Computed values

PBEsol ΔSCF on r2SCAN+rVV10 geometries run on clean (001)-oriented monoclinic HfO2 surface, Si atom (in Cl3Si; bonded to 3 Cl, and to O of the surface) of reacted SiCl4 (split into Cl3Si (on Hf and O) and Cl (on Hf)), coverage 0.95 per nm² (remark: its lab check passed, but had no case like this; the surface is metastable, as it has a lower form; includes a rearrangement of the slab; other products may be lower) finished: Si 2p3/2 binding energy (referenced to the vacuum level of the adsorbate-free surface, calibrated to one measured line) = 108.91 eV
r2SCAN ΔSCF on r2SCAN+rVV10 geometries run on bare 4H-polytype SiC(11-20), Si atom (in SiH3; bonded to 3 H, and to C of the surface) of reacted SiH4 (split into SiH3 (on C) and H (on Si)), coverage 0.93 per nm² (remark: its lab check passed, but had no case like this; other products may be lower) finished: Si 2p3/2 binding energy (referenced to the vacuum level of the adsorbate-free surface, calibrated to one measured line) = 106.50 eV, silicon 2p3/2 core-electron binding energy shift (ΔCEBE) from the same level in the substrate = 0.96 eV, Si 2p3/2 XPS shift due to initial-state effects, measured from the substrate's own peak = 0.65 eV, final-state (screening) contribution to the Si 2p3/2 binding energy shift from the substrate line = 0.31 eV